Bi1 Fe1 La1 O6 Sc1 in R3, no. 146 was studied in GGA-PBEsol (remark: not the ground state; doubtful), where its reciprocal of the direction-averaged inverse hole effective mass equals 3.285 m_e and its ΔE$_{mix}$ vs. R3 ScBi$_2$FeO$_6$ and R3 ScLa$_2$FeO$_6$ equals 4.601 meV/atom.

Within GGA-PBEsol, a neutral missing O atom ($\mathrm{V_{O}}$) (site 5 of 6) in hafnium zirconium niobium oxide (Hf$_2$ZrNbO$_8$) in Amm2, no. 38 (periodic cell with 24 atoms) (remark: doubtful) is found to have a DOS within ~0.4 eV of E$_F$ of 0.229 states/eV per atom.

A (0001) slab of Li$_2$MgPb intermetallic in P6$_3$/mmc, no. 194 (8.6 Å thick film) was studied in r2SCAN+D3(BJ), where its calculated band gap equals 0.00 eV.

Within GGA-PBEsol, monoclinic Sr$_2$ZnWO$_6$ is found to have a minimum nearest-neighbour distance of 1.924 Å.

A slab model of the (11-20) surface of vanadium selenide (VSe) (t ≈ 7 Å, outermost Se atoms replaced with S) was studied in r²SCAN, where its magnetization M equals 1.35 μB/atom.

Within r²SCAN, substitutional Cu on the Mg site ($\mathrm{Cu_{Mg}}$) (next to 2 As and 3 Br) in As1 Br3 Cl2 Mg4 in P-62m, no. 189 (dopant: Cu, 12.5%) is found to have a lattice constant a of 7.493 Å, a lattice constant c of 5.391 Å, an average distance from the dopant site to its 5 nearest neighbors of 2.592 Å and a relative change in volume per atom of -0.810 %.

Within HSE06@PBE, a (11-20) slab of Pb3 S1 Se1 Te1 in P3m1, no. 156 (10.9 Å thick film) is found to have a calculated band gap of 1.01 eV.

Mn2CoNi in P4/mmm was studied in PW91, where its calculated band gap equals 0.00 eV.